Calculated properties

Within scalar-relativistic r²SCAN, the Cu + Cu system (two neutral atoms in free space) (lowest electronic state found, relative to the separate atoms) (remark: not checked against measurements) is found to have an interatomic potential at 1.2 Å of 31.92 eV, an interatomic potential at 1.3 Å of 18.85 eV, an interatomic potential at 1.4 Å of 10.66 eV, an interatomic potential at 1.5 Å of 5.521 eV, an interatomic potential at 1.6 Å of 2.298 eV and an interatomic potential at 1.8 Å of -0.926 eV. A pair of substitutional Ru and S atoms on the Cu sublattice of cubic Cu [Fm-3m, cubic] (108-site supercell) was studied in PBEsol on rescaled r²SCAN geometries (remark: the same calculation in r2SCAN missed its lab check on indium's pairs in Cu and Ag), where its Eb of the most stable configuration found (Eb > 0 for attraction) equals 0.217 eV. The reaction H2O(g) → OH* + H* (dissociative adsorption; OH goes to the Ga atom and H to the N atom) at two bonded surface atoms (bare Ga and bare N) on clean GaN(10-10) surface (1.32 nm² cell) was studied in ωB97M-V//r²SCAN+rVV10 (remark: not checked against measurements), where its energy of reaction, from isolated reactants to product equals -2.53 eV. The reaction AsH2C(CH3)3(g) → AsHC(CH3)3* + H* (dissociative adsorption) at the two atoms of one dimer (bare Si and bare Si) on otherwise Cl-covered Si(001)-2×1 (2.36 nm² cell) was studied in transition-state theory on HSE06-D3(BJ)//r²SCAN+rVV10 (remark: r2SCAN+rVV10 missed its lab check on barriers), where its log10 of the rate constant (s⁻¹) for reaction from the adsorbed state at 400 °C equals 7.4, its log10 of the rate constant (s⁻¹) for reaction from the adsorbed state at 600 °C equals 8.7, its log10 of the rate constant (s⁻¹) for reaction from the adsorbed state at 800 °C equals 9.5 and its log10 of the rate constant (s⁻¹) for reaction from the adsorbed state at 1000 °C equals 10.1. Within r²SCAN+rVV10, initially clean AlN(10-10) with 3.2 nm⁻² of N replaced, each by 3 Cl (0.93 nm² cell) is found to have a valence-band maximum (VBM) of the upper half-slab on the absolute vacuum scale of -7.65 eV and a vacuum-referenced CBM projected on the upper half of the slab of -2.90 eV. the Si adatom on the C40-type NbSi2(10-11) surface terminated by Si atoms (top atoms shifted to the lowest form found in the cut's own cell) was studied in RPBE (remark: the same calculation in r2SCAN missed its lab check on pure metals' adatoms; this form of the face wouldn't be stable in equilibrium), where its barrier height for migration along the [010] direction equals 0.46 eV. a shorted capacitor of wurtzite AlN (0001) between Au(111) electrodes (8 cation planes thick, fcc Au strained to fit the film, abrupt single-domain model, planes counted from the interface that the polarization points away from) was studied in r²SCAN+rVV10 (remark: not checked against measurements; the electrode is strained by up to 6.6%), where its polar cation–anion off-centring along the film normal in cation layer 1 equals 0.50 Å, its polar cation–anion off-centring along the film normal in cation layer 2 equals 0.57 Å, its polar cation–anion off-centring along the film normal in cation layer 3 equals 0.57 Å, its polar cation–anion off-centring along the film normal in cation layer 4 equals 0.57 Å, its polar cation–anion off-centring along the film normal in cation layer 5 equals 0.57 Å and its polar cation–anion off-centring along the film normal in cation layer 6 equals 0.57 Å. Within rev-vdW-DF2, the reaction AlH(N(CH3)2)* → AlH* + N(CH3)2* on Al/Ni-terminated NiAl(110) (remark: this method missed its lab check) is found to have an intrinsic activation energy of the surface step, from the adsorbed reactant of 1.01 eV. the gas-phase complex formed between TiBr4 and (CH3)3CNH2 before protolysis releases HBr and leaves Ti((CH3)3CNH)Br3 (singlet) was studied in PBE0-D3(BJ)//ωB97X-D3(BJ) (remark: not checked against measurements), where its ΔH(298 K) relative to separated reactants equals -64.3 kJ mol⁻¹. Within r²SCAN+rVV10//rev-vdW-DF2, an adlayer of Me-amd on Ru/Si-terminated CsCl-type RuSi(110) (1.7 nm² cell, Me-amd: N,N'-dimethylacetamidinate) (remark: not checked against measurements; a forced packing, past saturation) is found to have a mean formation energy per adsorbate at 4.1 per nm², referenced to CH4(g), NH3(g) and H2(g) of 4.44 eV and a mean formation energy per adsorbate at 4.7 per nm², referenced to CH4(g), NH3(g) and H2(g) of 5.19 eV. An O atom (in ClMoO2; bonded to Mo; accepting an H bond from O; one of 2 alike) of the adsorbed product of the step O-H* + MoO2Cl2 → O-MoO2Cl* + HCl on (111) face of TiN with a full O adlayer, one-third H-capped, occupying the positions of the missing next N layer (coverage 1.08 per nm²) was studied in PBEsol ΔSCF on r²SCAN+rVV10 geometries (remark: not checked against measurements; an idealized termination; the product may have lower forms), where its O 1s binding energy shift relative to O bonded to Mo in gas-phase MoO2Cl2 (work function of the adsorbate-free surface added) equals -4.35 eV. Within HSE, N on O's site in amorphous In-Ga-Zn oxide (In:Ga:Zn = 5:1:3) (at an O site originally bonded to Ga at 1.92 Å, Zn at 2.14 Å, In at 2.26 Å, In at 2.28 Å, Fermi level at the conduction band minimum, against ½N2 and ½O2) (remark: a learned potential made the glass; not checked against measurements, and a related check on crystals missed; one site in one model) is found to have an energy required to form the defect in charge state +1 of 4.94 eV and an energy required to form the defect in charge state -1 of 3.71 eV. Within PBE0-D3(BJ)/SMD//B3LYP-D4 with no outer waters, the aqueous conversion of [NiCl2(H2O)4]⁺ (octahedral, doublet) to [NiCl2(H2O)3]⁺ (square pyramidal, quartet) (balanced by liquid water) (remark: not checked against measurements; spin-contaminated) is found to have a standard free energy change ΔG° at 25 °C of 35.5 kJ mol⁻¹. A Si dangling bond (backed by three Si, a centre of the Pb family) with added F near the interface of SiO2/Si0.75Ge0.25(110) strained to Si (0.8 Å into the Si0.75Ge0.25 from interface 2) was studied in HISS (remark: one site in one model; the site was built around H, so may be tight; a lower structure may be missing; not checked against measurements), where its E_pass (vs. F2 molecules, EF at Si0.75Ge0.25 midgap, exothermic if negative) equals -4.82 eV and its passivation reaction energy (negative if exothermic) from HF, releasing 1/2 H2 (Fermi level at mid-gap of Si0.75Ge0.25) equals -1.78 eV. Within r²SCAN + a Boltzmann size-effect model, orthorhombic W2CoB2 [Immm, orthorhombic] ((101) top surface, current along [11-1], single crystal with fully diffuse surfaces) (remark: not checked against measurements; its bulk resistivity comes from a calculation that missed its lab check) is found to have a resistivity of a 5 nm wide square wire at 295 K of 46.6 μΩ·cm, a resistivity of a 10 nm wide square wire at 295 K of 33.5 μΩ·cm and a resistivity of a 20 nm wide square wire at 295 K of 27.0 μΩ·cm. Within GGA-PBEsol, cubic C [Fd-3m, cubic] (in compression along [111], other stresses relaxed) is found to have a compressive load per unit instantaneous area at 24% axial shortening of 479.4 GPa, a compressive load per unit instantaneous area at 26% axial shortening of 519.8 GPa, a compressive load per unit instantaneous area at 26.7% axial shortening of 520.4 GPa, a compressive load per unit instantaneous area at 27.3% axial shortening of 520.2 GPa, a compressive load per unit instantaneous area at 28% axial shortening of 509.1 GPa and a compressive load per unit instantaneous area at 28.5% axial shortening of 502.0 GPa. An H atom (neighbours Zn at 1.65 Å (which has 3 O), Ga at 1.96 Å (3 O); nearest O at 2.52 and 2.55 Å) at an O vacancy holding one H (charge -1; as H on metal; the missing O was bonded to 2 Ga and 1 Zn; nearest metals Ga at 1.4 Å, Ga at 1.4 Å, Zn at 1.9 Å, Ga at 3.8 Å and In at 3.8 Å) in low-density amorphous InGaZnO4 (5.24 g/cm³) was studied in HSE06 on r²SCAN geometries (remark: such values missed their lab check, which had only other elements; a learned potential made the glass; metals trap two of the electrons, and in HSE06 such forms are almost never as stable as charge +1), where its ²H C_Q equals 0.042 MHz and its asymmetry parameter η of the electric field gradient tensor equals 0.61. Within optB88-vdW//rev-vdW-DF2, MoO(NH3)Cl3 adsorbed on Mo/N-terminated β-Mo2N(001) (remark: the same calculation in rev-vdW-DF2 missed its lab check) is found to have a formation energy (reference states: Mo(s), HCl(g), NH3(g), H2O(g), H2(g)) of -7.58 eV. the +2 charge state of a peroxide created by self-trapping of holes in a-Ga-Zn-O (Ga-to-Zn ratio of 2 to 1) (on atoms within a few Å of an O site at the top of the valence band, originally bonded to Ga at 1.86 Å, Zn at 1.88 Å, Zn at 2.00 Å, Fermi level at the conduction band minimum, against the perfect film) was studied in DD-PBE0 (remark: a learned potential made the glass; not checked against measurements, and a related check on crystals missed; one site in one model; includes a lasting rearrangement of the glass), where its energy required to form the defect in charge state +2 equals 5.87 eV. single Cs atom on free-standing monolayer 1H-TaS2 with a single Ta vacancy (at the transition state for passing through) was studied in rev-vdW-DF2, where its sheet distortion energy (E_dist) equals 1.91 eV. Within GGA-PBEsol, rutile-type TiO2 ((100) film at -3% biaxial strain, space group Pnnm) (remark: not checked against measurements) is found to have a lowest Γ-point optical phonon frequency (24-atom cell, no LO-TO splitting) of 35 cm⁻¹ and a frequency of the highest zone-center optical mode (24 atoms per cell, no LO/TO splitting) of 808 cm⁻¹. Within r²SCAN+rVV10, Sr on Ge's site in α-GeTe [R3m] is found to have a Bader charge of the Sr atom in charge state 0 of 1.41 e. An O atom (bonded to 2 In and 1 Ga; 2.80 Å from the defect) at an O vacancy holding one H (charge -1; as H on metal; the missing O was bonded to 4 In; nearest metals In at 2.0 Å, In at 2.1 Å, In at 2.2 Å, In at 2.8 Å and Ga at 3.3 Å) in amorphous In-Ga-O with In:Ga = 1:2 was studied in LAK on r²SCAN geometries (remark: such values missed their lab check; a learned potential made the glass; metals trap two of the electrons, and in HSE06 such forms are almost never as stable as charge +1), where its ¹⁷O quadrupole coupling C_Q (eQV_zz/h) equals 5.15 MHz. Within HSE, N on O's site in amorphous In-Ga-Zn oxide (In:Ga:Zn = 3:1:1) (at an O site originally bonded to In at 2.06 Å, In at 2.06 Å, In at 2.17 Å) (remark: a learned potential made the glass; not checked against measurements, and a related check on crystals missed; one site in one model) is found to have a (1-/1+) transition level above the valence band of 1.70 eV. gaseous Al(SiMe3)Cl2 (name: dichloro(trimethylsilyl)aluminium) was studied in ωB97M-V without VV10//ωB97X-D3(BJ), where its net dipole moment equals 3.07 D. Within LAK on r²SCAN geometries, an In atom (bonded to 6 O; 3.07 Å from the defect) at interstitial H (charge +1; as a hydroxyl; nearest metals Zn at 2.4 Å, Zn at 2.4 Å, Zn at 2.5 Å, Zn at 2.7 Å and Zn at 2.8 Å) in amorphous 1:1:4 indium-gallium-zinc oxide (remark: such values missed their lab check, which had only other elements; a learned potential made the glass) is found to have a C_Q(¹¹⁵In) of 278 MHz. Within HSE, a fluorine interstitial defect in m-ZrO2 (net spin 2 μB at charge +1 and 1 μB at charge 0, in a metastable form at charge 0) (remark: the same atoms are lower as another defect; the host also self-traps holes; from an extrapolated curve; such barriers missed their lab check, and real ones can be far lower) is found to have a classical barrier to hole trapping by the defect in charge state 0, from configuration-coordinate curves of 0.07 eV and a Marcus hole-capture barrier, q = 0 of 0.09 eV. Within scalar-relativistic r²SCAN, an isolated pair of neutral He and Br atoms (lowest electronic state found, the interaction energy over the bare nuclei's repulsion) (remark: not checked against measurements) is found to have a screening function at an interatomic distance of 2.2 Å of 0.000542, a screening function at an interatomic distance of 2.4 Å of 0.000276, a screening function at an interatomic distance of 2.6 Å of 0.000135 and a screening function at an interatomic distance of 2.8 Å of 6.29e-05. Within DD-r²SCAN, a cobalt-for-gallium substitution in CuAu-type InGaAs2 (an ordered alloy, in its lowest form at each charge) (remark: not checked against measurements) is found to have a min eig(Pij), elastic dipole tensor, q = -1, EF − E_VBM = 0 (positive for expansion) of -2.2 eV, a middle of the three eigenvalues of the elastic dipole P, charge state q = -1, Fermi level pinned at the VBM, P > 0 for expansion of -2.2 eV and a largest elastic dipole eigenvalue at charge -1, Fermi energy at the valence-band maximum (positive if the lattice expands) of -0.3 eV. An In atom (bonded to 6 O at 2.14 to 2.37 Å) in amorphous In-Ga-Zn oxide (In:Ga:Zn = 2:2:1) (defect-free, quenched sample 7) was studied in HSE06 on r²SCAN geometries (remark: such values missed their lab check, which had only other elements; a learned potential made the glass), where its C_Q(¹¹⁵In) equals -141 MHz. Within r²SCAN, the (021) twin GB in NiSi (MnP prototype) (remark: not checked against measurements) is found to have a grain-boundary energy γGB of 1.209 J/m^2 and an excess volume per unit area of 0.02 Å. Within a mean-field microkinetic model on optB88-vdW//rev-vdW-DF2 (worse than guessing on published processes), thermal ALD of Ir on Ir(211) from Ir(acac)(CO)2, then H2O (doses: 10 Pa for 2 s then 100 Pa for 10 s, with 5 s purges, acac: acetylacetonate) (remark: this model missed its lab check; every site acts as a step edge in the model; the precursor already loosens a ligand as it lands; the model has no sink for the precursor's carbon, so any that stays limits growth) is found to have a T_low of the atomic layer deposition window, scanned from 50 to 400 °C of 225 °C.